CaCuP [P6$_{3}$/mmc] by HSE06 (remark: doubtful: it includes the strain energy of another functional's geometry) => formation energy -1.0 eV/atom
ordered Zn$_{0.5}$Hg$_{0.5}$Sn$_{0.5}$Ge$_{0.5}$P$_{2}$ [I-4] by HSE06 => formation energy -0.1 eV/atom
NiZn$_{4}$Cu$_{2}$ [I4/mmm] by vdW-DF-cx (remark: doubtful: it includes the strain energy of another functional's geometry) => formation energy 0.0 eV/atom
MgPb$_{3}$S$_{2}$Se$_{2}$ [R-3m] by r²SCAN+SOC (remark: doubtful: it includes the strain energy of another functional's geometry) => formation energy -0.8 eV/atom
Ti$_{2}$CN [P-3m1] by SCAN => formation energy -1.5 eV/atom
Na$_{2}$CaCl$_{4}$ [Cmmm] by BEEF-vdW => formation energy -2.2 eV/atom
Cu$_{2}$CdSnSeSTe$_{2}$ [Cm] by BEEF-vdW => formation energy -0.3 eV/atom
TaRh [P4/mmm] by PBEsol => formation energy -0.5 eV/atom
In2Ga2STe3 [P3m1] by BEEF-vdW => formation energy -0.4 eV/atom
MgRh$_{2}$In [Fm-3m] by r²SCAN+rVV10 => formation energy -0.6 eV/atom
Rh$_{8}$PdPt [P4/m] by MS-PBEl => formation energy 0.0 eV/atom
CaCuF$_{6}$ [R-3] by r²SCAN+D3(BJ)-ATM => formation energy -2.4 eV/atom